{"compound": "cubic perovskite BaMoO3", "system": "at 2 GPa", "method": "GGA-PBE", "V/N [Å³/atom]": 13.3}
{"compound": "tin antimonide", "space_group": "F-43m, No. 216", "method": "SevenNet-0 (machine-learned potential)", "energy relative to the P6/mmm phase [meV atom⁻¹]": -62.67}
{"compound": "CdB2TiO6", "space_group": "R-3", "method": "GGA-PBEsol", "electron band mass [m_e]": 2.09}
{"compound": "NiAs-type CrTe", "space_group": "P63/mmc", "measured": "saturation moment per atom 1.2 μB", "method": "GGA-PBEsol", "net magnetization [Bohr magnetons per atom]": 1.69}
{"compound": "In4NPAs2", "space_group": "P-42m, No. 111", "method": "GGA-PBEsol", "remark": "doubtful", "D(E) averaged from about 0.2 eV below to about 0.2 eV above EF [states/eV per atom]": 0.077}
{"compound": "Co2GeSi", "space_group": "Pmn21, No. 31", "method": "RPBE", "V/N [Å³/atom]": 12.7}
{"compound": "SnSi9 (tin silicide)", "space_group": "I-4m2, No. 119", "system": "+0.5% uniaxial strain parallel to [001]", "method": "GGA-PBEsol", "E(ε) − E(0) [meV atom⁻¹]": 0.178, "tension-positive uniaxial stress [GPa]": 0.545}
{"compound": "zirconium digermanide", "space_group": "Cmcm, No. 63", "system": "+1.2% uniaxial strain parallel to [100]", "method": "MACE-MPA-0 (machine-learned potential)", "E(ε) − E(0) [meV atom⁻¹]": 1.541, "tension-positive uniaxial stress [GPa]": 2.233}
{"compound": "titanium orthosilicate", "space_group": "Pmma, No. 51", "method": "PBE+U", "ΔE vs. F-43m order [meV atom⁻¹]": 20.04}
{"compound": "Mg3SeTe2", "space_group": "Imm2, No. 44", "system": "+1.5% uniaxial strain parallel to [100]", "method": "GGA-PBEsol", "lowest q = 0 optical phonon frequency ν_opt (minus sign if imaginary) [cm⁻¹]": 50.51, "average electronic part of the relative permittivity": 5.393}
{"compound": "ReSSe", "space_group": "R3m", "method": "r2SCAN+rVV10", "K0 [GPa]": 32}
{"compound": "cubic SrF2", "space_group": "Fm-3m", "system": "+1.6% biaxial strain in the (110) plane", "method": "GGA-PBE", "remark": "doubtful", "hole effective mass (harmonic mean over directions) [m_e]": 2.216}
{"compound": "GeSi3", "space_group": "P-4m2", "system": "+1.2% biaxial strain in the (100) plane", "method": "GGA-PBEsol", "calculated min. direct gap [eV]": 0.435}
{"compound": "Sn4SSeTe2", "space_group": "Pm, No. 6", "method": "r²SCAN", "V/N [Å³/atom]": 30.5}
{"compound": "scandium aluminate", "space_group": "R3c, No. 161", "method": "GGA-PBEsol", "remark": "doubtful", "electron band mass [m_e]": 6.12}
{"compound": "ZrPtS4", "space_group": "P2/m", "system": "-1.5% uniaxial strain along [010]", "method": "LDA", "remark": "doubtful", "hole effective mass (harmonic mean over directions) [m_e]": 0.513}